DFT results

At the r2SCAN+rVV10 level, Pd_4 cluster on graphene (best structure from the search, no reaction with the substrate) (remark: this method missed its lab check; this method wrongly makes the bulk metal magnetic) shows an energy per metal atom referenced to the bulk phase of the metal of 2.13 eV.
At the HSE06 level, a Li interstitial defect (Li_i) in HfO2 (Pca2_1) (μi = μi(pure element) for every species) (remark: a lower state may be missing; not checked against measurements) shows a formation energy with the Fermi level at midgap of -0.27 eV, a favored charge state for the Fermi level at the gap center of 1 e and a formation energy in the +1 charge state with the Fermi level at the valence band maximum of -3.31 eV.
At the rev-vdW-DF2//r2SCAN+rVV10 level, the reaction Zr(Me2amd)* + 3 F* → Zr vacancy + ZrF3(Me2amd)(g) (Me2amd = N,N'-dimethylacetamidinate) at a top Zr atom (originally bonded to 6 F) on β-ZrF4 (-111) surface (in-plane supercell area: 1.80 nm2) (remark: not checked against measurements) shows an E_des(etch product) of 2.46 eV.
According to r2SCAN + T-matrix and Boltzmann transport, Cl on N's site in wurtzite GaN (P63mc) (charge +2, no free-carrier scattering, 1e20 defects/cm³, averaged over directions) (remark: this method missed its lab check on dopants that give free carriers; the defect's scattering is probably a little low) has a κL (300 K, boundary MFP 20 nm) of 15.3 W/mK, a κL (300 K, boundary MFP 100 nm) of 32.4 W/mK and a κL (300 K, boundary MFP 1000 nm) of 63.2 W/mK.
At the B3LYP-D4/C-PCM with no outer waters level, aqueous [TiO(C7H3NO4)(H2O)3] (pentagonal bipyramidal, singlet, ligand bound by 2 carboxyl O and 1 ring N; ligand, in any protonation state: dipicolinate) shows a shortest Ti–O(carboxyl) bond length of 2.094 Å, a longest Ti–O(carboxyl) bond length of 2.100 Å, a Ti–N_ring bond distance of 2.183 Å, a Ti–O_oxo distance of 1.643 Å, a min. Ti–water bond length of 2.203 Å and a longest Ti–O(H2O) bond of 2.330 Å.
At the scalar-relativistic ωB97M-V level, a neutral Lu atom interacting with a neutral Pt atom in vacuum (ΔE = E_pair − ΣE_atom, lowest electronic state identified) (remark: not checked against measurements; lacks spin-orbit coupling, which matters here) shows an interatomic potential at 1.1 Å of 167.6 eV, an interatomic potential at 1.2 Å of 102.3 eV, an interatomic potential at 1.3 Å of 62.21 eV, an interatomic potential at 1.4 Å of 37.10 eV, an interatomic potential at 1.5 Å of 21.31 eV and an interatomic potential at 1.6 Å of 11.31 eV.
At the a collision-limit estimate on ωB97M-V//PBE0-D3(BJ) level, the gas-phase reaction Ru(allyl)2 → Ru(allyl) + allyl (remark: not checked against measurements; unsure, as CCSD(T) disagrees; a ground state's spin is unsure) shows a common logarithm of an upper bound on the high-pressure-limit rate constant in s⁻¹ at 200 °C of -13.5, a common logarithm of an upper bound on the high-pressure-limit rate constant in s⁻¹ at 300 °C of -7.7 and a common logarithm of an upper bound on the high-pressure-limit rate constant in s⁻¹ at 400 °C of -3.6.
At the r2SCAN with a full core hole level, an O atom (neighbours In at 2.07 Å (which has 4 O), In at 2.15 Å (6 O), In at 2.20 Å (6 O); 2.83 Å from the defect) at an O vacancy (charge 0; the missing O was bonded to 2 In and 1 Ga; nearest metals Ga at 1.6 Å, In at 2.0 Å, In at 2.2 Å, Ga at 3.0 Å and In at 3.5 Å) in amorphous In-Ga-O with In:Ga = 3:1 (smeared by 1 eV, energy axis anchored to the peak position measured for ZnO) (remark: not checked against measurements; a learned potential made the glass) shows a maximum cross-section σ_max of the 1st of 3 O K-edge absorption peaks of 1.10 Mb, an O K-edge XANES peak height (absolute cross section, 2nd of 3 peaks) of 0.48 Mb and an O K-edge absorption cross section at the 3rd of 3 peaks of 0.45 Mb.